## an adlayer of AlCl on Rh(111), 1.01 nm² cell
r2SCAN+rVV10//rev-vdW-DF2 results
remark: not checked against measurements; lies above a mixture of thinner and denser layers in rev-vdW-DF2; the slab's lower magnetic state isn't used
mean energy of adsorption per adsorbed species at 3.0 nm⁻² (more negative = stronger binding, zero = unbound): -3.97 eV
mean energy of adsorption per adsorbed species at 4.0 nm⁻² (more negative = stronger binding, zero = unbound): -4.02 eV
mean energy of adsorption per adsorbed species at 5.0 nm⁻² (more negative = stronger binding, zero = unbound): -4.01 eV
mean energy of adsorption per adsorbed species at 7.0 nm⁻² (more negative = stronger binding, zero = unbound): -4.15 eV

## ruthenium (0001) surface with adsorbed NO, surface cell area 1.02 nm²
optB88-vdW//rev-vdW-DF2 results
mean energy of adsorption per adsorbed species at 1.0 nm⁻² (more negative = stronger binding, zero = unbound): -2.79 eV
mean energy of adsorption per adsorbed species at 3.9 nm⁻² (more negative = stronger binding, zero = unbound): -2.71 eV
mean energy of adsorption per adsorbed species at 7.9 nm⁻² (more negative = stronger binding, zero = unbound): -2.63 eV
mean energy of adsorption per adsorbed species at 9.8 nm⁻² (more negative = stronger binding, zero = unbound): -2.60 eV
mean energy of adsorption per adsorbed species at 11.8 nm⁻² (more negative = stronger binding, zero = unbound): -2.58 eV
mean energy of adsorption per adsorbed species at 13.8 nm⁻² (more negative = stronger binding, zero = unbound): -2.41 eV